DFT results

| compound | space group | system | functional | remark | result |
|---|---|---|---|---|---|
| CaF$_2$ | #225 | Rh substituting for Ca (RhCa) | DD-RSH-CAM | less sure for a partly filled d or f shell; a charge may not be stable; the host's gap may be too wide | transition level above valence band (-2/-3) 12.22 eV; transition level below conduction band (-2/-3) 1.12 eV; transition level above valence band (-3/-4) 12.26 eV; transition level below conduction band (-3/-4) 1.09 eV |
| GaN(10$\bar{1}$0) with one NH$_2$ on each top Ga and one H on each top N, after adsorption of 8.1 HCl per nm² | - | 0.99 nm² slab cell | r2SCAN+rVV10 | - | highest occupied level of the slab's upper half (relative to vacuum) -6.69 eV; lowest unoccupied level of the slab's upper half (relative to vacuum) -4.24 eV |
| rutile-phase TiO$_2$ containing 2 Y in place of Ti and 1 vacant O site per 8 formula units | - | lowest-energy arrangement considered, (101) film with in-plane lattice parameters fixed to those of SnO$_2$, SG P1, axes as in ideal rutile | DFT-LDA | not checked against measurements; the film keeps a shear from its dopants' order; undoped rutile TiO2 comes out much too soft; includes local shifts around the defects | ionic polarization from formal charges 9.3 μC/cm² |
| amorphous GaZnO_x (Ga/Zn = 2/1) | - | O atom (bonded to 3 Ga at 1.84 to 2.02 Å), defect-free, melt-quenched sample 7 | HSE06 on r2SCAN geometries | such values missed their lab check; a learned potential made the glass | quadrupole coupling C_Q of ¹⁷O 5.88 MHz |